monoclinic HfO₂ in P2₁/c, Va_O–Nb_Hf pair, charge -2, spin 1/2, on the O site with 4 Hf at a mean 2.20 Å, about C1 symmetry, nucleus: Nb with 6 O at 2.08 to 2.36 Å, part of the defect and with the most spin
functional: HSE
remark: transition-metal guests' couplings missed their lab check; the orbital term is left out, and may be large
dipolar ⁹³Nb hyperfine coupling T (A∥ = A_iso + 2T): -70.5 MHz